The reaction Si-C + HF → Si-F + H-C of one molecule with one Si-C bond in a-SiOCN (11 at.% H, Si₄₀O₄₀N₁₈C₁₀H₁₄ supercell) (arithmetic mean across 3 typical bonds) was studied in r2SCAN+rVV10 (remark: barely checked against measurements; the glass is a bond-switching model; probably about 0.2 eV too low, to judge by coupled cluster on molecules), where its TS energy (relative to the isolated molecule and bare glass) equals 1.43 eV and its energy barrier relative to the most stable pre-reaction complex at the bond equals 1.48 eV. The reaction Ru(PhEt)(Et-chd) → Ru(PhEt)* + Et-chd* (Ru(PhEt)(Et-chd) = (1-ethyl-1,4-cyclohexadiene)(ethylbenzene)ruthenium) at a full inhibitor layer of ethanol (bound by EtOH → C2H5O* + ½ H2; 6.7 per nm²), less one molecule per cell, on clean TiN(100) surface (cell footprint 1.78 nm²) was studied in optB88-vdW//r2SCAN+rVV10 (remark: not checked against measurements; from a constrained structure, not a true saddle; its electronic state is in doubt), where its ETS − E(separated reactants) equals 4.54 eV, its energy barrier with respect to the adsorbed state equals 5.52 eV and its ETS(inhibited) − ETS(uninhibited), each at its best site equals 4.57 eV. Within HSE06-D3(BJ)//r2SCAN+rVV10, the reaction O-H* + Ru(EtCp)2 → O-Ru(EtCp)* + EtCpH (Ru(EtCp)2 = bis(ethylcyclopentadienyl)ruthenium) at a full inhibitor layer of bis(dimethylamino)dimethylsilane (bound by SiMe2(NMe2)2 + H* → SiC4H12N* + C2H7N; 1.7 per nm²) on a-HfO₂ with a surface OH coverage of 6.7 per nm² (cell footprint 1.19 nm²) (remark: not checked against measurements; a surface atom is drawn up, over an unknown barrier; an unconfirmed saddle; one patch of a glass that a learned potential made) is found to have an ETS − E(separated reactants) of 3.18 eV, an energy barrier with respect to the adsorbed state of 4.08 eV and an ETS(inhibited) − ETS(uninhibited), each at its best site of 2.45 eV. The reaction O-H* + SiH3Cl → O-SiH3* + HCl on amorphous SiO2 with 4.1 OH per nm² (1.45 nm² cell) was studied in rev-vdW-DF2//r2SCAN+rVV10 (remark: r2SCAN+rVV10 missed its lab check on barriers; one patch of a glass that a learned potential made; the reference surface relaxed to a lower form; the slab has a lower form), where its ETS − E(separated reactants) equals 0.49 eV. The reaction [C4H9S]* + AlMe3 → Me* + [C4H9S]AlMe2 (AlMe3 = trimethylaluminium) at a full inhibitor layer of butanethiol (bound by BuSH → C4H9S* + ½ H2; 6.1 per nm²), less one molecule per cell, on clean (111) surface of copper (cell footprint 1.48 nm²) was studied in rev-vdW-DF2//r2SCAN+rVV10 (remark: not checked against measurements), where its ETS − E(separated reactants) equals 0.88 eV, its energy barrier with respect to the adsorbed state equals 1.20 eV, its E(adsorbed products) − E(separated reactants) equals 0.29 eV and its ΔE_rxn (separated reactants → separated products) equals 0.81 eV. Within rev-vdW-DF2//r2SCAN+rVV10, the reaction Hf(NMe2)4 → C8H23HfN4* + H* (by C-H scission; Hf(NMe2)4 = tetrakis(dimethylamido)hafnium) at a full inhibitor layer of butanethiol (bound by BuSH → C4H9S* + ½ H2; 6.1 per nm²), less one molecule per cell, on clean (0001) surface of cobalt (cell footprint 1.47 nm²) (remark: not checked against measurements; a surface atom is drawn up, over an unknown barrier; from a constrained structure, not a true saddle) is found to have an ETS − E(separated reactants) of 3.23 eV and an energy barrier with respect to the adsorbed state of 3.71 eV. The reaction N-H* + Ru(EtCp)2 → N-Ru(EtCp)* + EtCpH (Ru(EtCp)2 = bis(ethylcyclopentadienyl)ruthenium) at a full inhibitor layer of benzotriazole (bound by benzotriazole + NH2* → C6H4N3* + NH3; 3.4 per nm²), less one molecule per cell, on a-Si₃N₄ surface bearing 4.3 NH₂ groups and 4.3 NH groups per nm² (cell footprint 1.16 nm²) was studied in r2SCAN+rVV10 (remark: not checked against measurements; its edge-sharing tetrahedra may be unusually reactive; one patch of a glass that a learned potential made; the slab has a lower form), where its ETS − E(separated reactants) equals 1.93 eV, its energy barrier with respect to the adsorbed state equals 3.03 eV, its ETS(inhibited) − ETS(uninhibited), each at its best site equals 0.32 eV, its E(adsorbed products) − E(separated reactants) equals 1.05 eV and its ΔE_rxn (separated reactants → separated products) equals 1.94 eV. The reaction Hf(NMe2)4 → C8H23HfN4* + H* (by C-H scission; Hf(NMe2)4 = tetrakis(dimethylamido)hafnium) at a full inhibitor layer of acetic acid (bound by AcOH → C2H3O2* + H*; 3.2 per nm²), less one molecule per cell, on bare C54-TiSi₂(001) slab (cell footprint 1.57 nm²) was studied in rev-vdW-DF2//r2SCAN+rVV10 (remark: not checked against measurements; the slab has a lower form), where its ETS − E(separated reactants) equals -0.41 eV, its energy barrier with respect to the adsorbed state equals 1.09 eV, its ETS(inhibited) − ETS(uninhibited), each at its best site equals 1.84 eV and its E(adsorbed products) − E(separated reactants) equals -0.55 eV. Within rev-vdW-DF2//r2SCAN+rVV10, the reaction N-H* + MoOF4 → N-MoOF3* + HF on (3 NH₂ + 1 NH₃) per 4 top Al atoms on AlN(0001) (cell footprint 1.00 nm²) (remark: r2SCAN+rVV10 missed its lab check on barriers; an unconfirmed saddle; other bonds change too; the polar slab has an unscreened field; the saddle may be that of another motion) is found to have an ETS − E(separated reactants) of -0.26 eV. Within RPBE//r2SCAN+rVV10, the ligand transfer F* + Al(CH3)3 → CH3* + AlF(CH3)2, which hands CH3 to a top Ga atom (originally bonded to 3 F and 2 O) on fluorinated β-Ga₂O₃(010), θ(F) = 11.6 nm⁻² (simulation cell with a 1.37 nm² cross-section parallel to the surface) (remark: r2SCAN+rVV10 missed its lab check on barriers; the saddle may be that of another motion; the surface is metastable, as it has a lower form) is found to have a transition-state energy vs. reactants at infinite separation of -1.05 eV, an Ea,rev (from the adsorbed products) of 0.43 eV and an overall activation barrier including product desorption (maximum energy increase from any state to a subsequent one) of 0.27 eV. The reaction Mo(PhEt)2 → Mo(PhEt)* + PhEt* (Mo(PhEt)2 = bis(ethylbenzene)molybdenum) at a full inhibitor layer of pyridine (bound by pyridine → C5H4N* + ½ H2; 4.6 per nm²), less one molecule per cell, on clean (110) surface of molybdenum (cell footprint 1.54 nm²) was studied in r2SCAN+rVV10 (remark: not checked against measurements; a structure isn't fully relaxed; from a constrained structure, not a true saddle), where its ETS − E(separated reactants) equals 4.43 eV and its ETS(inhibited) − ETS(uninhibited), each at its best site equals 7.69 eV. Within HSE06-D3(BJ)//r2SCAN+rVV10, the reaction O-H* + Mo(NtBu)2(NMe2)2 → O-Mo(NtBu)2(NMe2)* + HNMe2 (Mo(NtBu)2(NMe2)2 = bis(tert-butylimido)bis(dimethylamido)molybdenum) at a full inhibitor layer of (dimethylamino)trimethylsilane (bound by SiMe3(NMe2) + H* → SiC3H9* + C2H7N; 2.7 per nm²) on a-Al₂O₃ with a surface OH coverage of 7.2 per nm² (cell footprint 1.11 nm²) (remark: not checked against measurements; one patch of a glass that a learned potential made; the slab has a lower form) is found to have an ETS − E(separated reactants) of 2.16 eV, an ETS(inhibited) − ETS(uninhibited), each at its best site of 3.36 eV, an E(adsorbed products) − E(separated reactants) of 1.55 eV and a ΔE_rxn (separated reactants → separated products) of 0.82 eV.